According to PBEsol on rescaled r2SCAN geometries, cleavage through a sheet of interstitial H in the (111) plane of Cu (Fm-3m) (36.17 H per nm² or 2 per primitive cell of the plane, neutral cell, cut between atomic planes 2.06 Å apart) (remark: not checked against measurements; the guests by themselves already part the crystal) has a change in the rigid work of separation per H atom (from the pure crystal's) of -0.55 eV, a peak traction (in rigid separation, estimated at r2SCAN's peak opening) of 0.49 GPa and a relative change in the peak traction (from the pure crystal's, estimated at r2SCAN's peak opening) of -97.9 %.
At the RPBE on rescaled r2SCAN geometries level, cleavage fracture along a (111) sheet of H_i defects in Al (Fm-3m, cubic) (4.84 H per nm² or 1 per 3 primitive cells of the plane, neutral cell, cut between atomic planes 2.30 Å apart) (remark: not checked against measurements) shows a change in the rigid work of separation per H atom (from the pure crystal's) of -0.46 eV, a peak traction (in rigid separation, estimated at r2SCAN's peak opening) of 8.69 GPa and a relative change in the peak traction (from the pure crystal's, estimated at r2SCAN's peak opening) of -20.4 %.
According to r2SCAN+rVV10 on r2SCAN geometries, cleavage fracture along a (111) sheet of H_i defects in Ge (Fd-3m, cubic) (7.16 H per nm² or 1 per primitive cell of the plane, neutral cell, cut between atomic planes 2.46 Å apart) (remark: not checked against measurements; the guests' form in the crystal is probably only metastable) has a change in the rigid work of separation per H atom (from the pure crystal's) of -1.70 eV, a peak traction (in rigid separation, estimated at r2SCAN's peak opening) of 6.74 GPa and a relative change in the peak traction (from the pure crystal's, estimated at r2SCAN's peak opening) of -61.2 %.
According to PBEsol on rescaled r2SCAN geometries, cleavage fracture along a (111) sheet of H_i defects in Si (Fd-3m, cubic) (3.9 H per nm² or 1 per 2 primitive cells of the plane, neutral cell, cut between atomic planes 2.36 Å apart) (remark: not checked against measurements; may be of another magnetic state) has a change in the rigid work of separation per H atom (from the pure crystal's) of -2.23 eV, a peak traction (in rigid separation, estimated at r2SCAN's peak opening) of 13.6 GPa and a relative change in the peak traction (from the pure crystal's, estimated at r2SCAN's peak opening) of -36.5 %.
According to r²SCAN, cleavage fracture along a (111) sheet of H_i defects in Ir (Fm-3m, cubic) (3.91 H per nm² or 1 per 4 primitive cells of the plane, neutral cell, cut between atomic planes 2.22 Å apart) (remark: not checked against measurements) has a change in the rigid work of separation per H atom (from the pure crystal's) of -1.40 eV, a peak traction (in rigid separation) of 36.3 GPa and a relative change in the peak traction (from the pure crystal's) of -14.5 %.
At the r²SCAN level, cleavage fracture along a (0001) sheet of H_i defects in Ru (P63/mmc, hexagonal) (31.58 H per nm² or 2 per primitive cell of the plane, neutral cell, cut between atomic planes 2.13 Å apart) (remark: not checked against measurements) shows a change in the rigid work of separation per H atom (from the pure crystal's) of -0.43 eV, a peak traction (in rigid separation) of 30.3 GPa and a relative change in the peak traction (from the pure crystal's) of -21.6 %.
According to RPBE on rescaled r2SCAN geometries, cleavage through a sheet of interstitial H in the (111) plane of Pt (Fm-3m) (3.72 H per nm² or 1 per 4 primitive cells of the plane, neutral cell, cut between atomic planes 2.27 Å apart) (remark: not checked against measurements) has a change in the rigid work of separation per H atom (from the pure crystal's) of -0.90 eV, a peak traction (in rigid separation, estimated at r2SCAN's peak opening) of 19.6 GPa and a relative change in the peak traction (from the pure crystal's, estimated at r2SCAN's peak opening) of -16.6 %.
According to r²SCAN, cleavage fracture along a (100) sheet of H_i defects in Mo (Im-3m, cubic) (10.07 H per nm² or 1 per primitive cell of the plane, neutral cell, cut between atomic planes 1.58 Å apart) (remark: not checked against measurements; r2SCAN probably overstates the clean faces' magnetism) has a change in the rigid work of separation per H atom (from the pure crystal's) of -0.83 eV, a peak traction (in rigid separation) of 35.0 GPa and a relative change in the peak traction (from the pure crystal's) of -18.3 %.
At the r2SCAN on rescaled PBEsol geometries level, cleavage fracture along a (0001) sheet of H_i defects in Co (P63/mmc, hexagonal) (6.37 H per nm² or 1 per 3 primitive cells of the plane, neutral cell, cut between atomic planes 1.98 Å apart) (remark: not checked against measurements) shows a change in the rigid work of separation per H atom (from the pure crystal's) of -0.75 eV, a peak traction (in rigid separation, estimated at PBEsol's peak opening) of 31.2 GPa and a relative change in the peak traction (from the pure crystal's, estimated at PBEsol's peak opening) of -9.6 %.